First-principles data

Calculations on the In-doped a-Ti₀.₅₀Si₀.₅₀/Si contact (sample 3, dopant on Si site 2 in plane 4, with 4 Si neighbors) with r2SCAN yield a dopant-induced volume change ΔV of 5.43 Å3, an energy change remaining after removal of the dopant of 0.00044 eV and an absolute residual ΔV after dopant removal of 0.14 Å3.

With r2SCAN, we obtain for Al for Si in plane 5 (site 2, with 4 Si as neighbours) at a contact of amorphous Ti0.50Si0.50 on Si, sample 20 a dopant-induced volume change ΔV of 2.35 Å3, an energy change remaining after removal of the dopant of 0.00045 eV and an absolute residual ΔV after dopant removal of 0.20 Å3.

With r2SCAN, we obtain for As substituting for Ge in an amorphous Ti₀.₆₂(Si,Ge)0.38 contact film on Si₀.₅Ge₀.₅ (sample 1, site 7, 8 Ti and 1 Si neighbors) a dopant-induced volume change ΔV of -0.729 Å3, an energy change remaining after removal of the dopant of 0.00060 eV and an absolute residual ΔV after dopant removal of 0.051 Å3.

With r2SCAN, we obtain for P_Ge at the a-Ti₀.₃₃(Si,Ge)0.67/Si₀.₅Ge₀.₅ contact (plane 2, site 3, 1 Ge + 3 Si neighbours, sample 3) a dopant-induced volume change ΔV of -4.93 Å3, an energy change remaining after removal of the dopant of 0.00066 eV and an absolute residual ΔV after dopant removal of 0.29 Å3.

Calculations on the As-doped a-Y₀.₃₃Si₀.₆₇/Si contact (sample 4, dopant on Si site 3 in plane 3, with 4 Si neighbors) with r2SCAN yield a dopant-induced volume change ΔV of 5.58 Å3, an energy change remaining after removal of the dopant of 0.00070 eV and an absolute residual ΔV after dopant removal of 0.56 Å3.

Calculations on Ga_Ge at the a-Ti₀.₅₀(Si,Ge)0.50/Si₀.₅Ge₀.₅ contact (plane 4, site 3, 2 Ge + 2 Si neighbours, sample 1) with r2SCAN yield a dopant-induced volume change ΔV of -0.392 Å3, an energy change remaining after removal of the dopant of 0.00067 eV and an absolute residual ΔV after dopant removal of 0.12 Å3.

With r2SCAN, we obtain for B_Si at the a-Ti₀.₅₀Si₀.₅₀/Si interface (wide sample 6, layer 1, site 5, nearest neighbors: 1 Ti, 4 Si) a dopant-induced volume change ΔV of -9.98 Å3, an energy change remaining after removal of the dopant of 0.00041 eV and an absolute residual ΔV after dopant removal of 0.25 Å3.

Calculations on sample 4 of the Si/amorphous Ti₀.₅₀Si₀.₅₀ junction with Si replaced by Sn at site 2 of the film (neighbour shell of 5 Ti and 2 Si) with r2SCAN yield a dopant-induced volume change ΔV of 9.17 Å3, an energy change remaining after removal of the dopant of 7e-05 eV and an absolute residual ΔV after dopant removal of 0.18 Å3.

Calculations on S_Si in the film at the a-Ti₀.₅₀Si₀.₅₀/Si interface (wide sample 1, site 1, coordination: 4 Ti, 3 Si) with r2SCAN yield a dopant-induced volume change ΔV of 5.91 Å3, an energy change remaining after removal of the dopant of 0.024 eV and an absolute residual ΔV after dopant removal of 2.2 Å3.

Calculations on the Ga-doped a-Ti₀.₅₀Si₀.₅₀/Si contact (sample 9, dopant on Si site 4 in plane 4, with 4 Si neighbors) with r2SCAN yield a dopant-induced volume change ΔV of 0.00712 Å3, an energy change remaining after removal of the dopant of 0.00095 eV and an absolute residual ΔV after dopant removal of 0.14 Å3.

Calculations on Se replacing Si in the amorphous Ti₀.₅₀(Si,Ge)0.50 contact film on Si₀.₅Ge₀.₅ (site 37, 6 Ti and 1 Si neighbors, wide sample 9) with r2SCAN yield a dopant-induced volume change ΔV of 5.01 Å3, an energy change remaining after removal of the dopant of 0.0019 eV and an absolute residual ΔV after dopant removal of 0.12 Å3.

With r2SCAN, we obtain for Si-site In at the junction of amorphous Co₀.₅₀Si₀.₅₀ with Si (sample no. 1, layer 1, site no. 2, local environment: 3 Co, 4 Si) a dopant-induced volume change ΔV of 5.05 Å3, an energy change remaining after removal of the dopant of 0.00017 eV and an absolute residual ΔV after dopant removal of 0.12 Å3.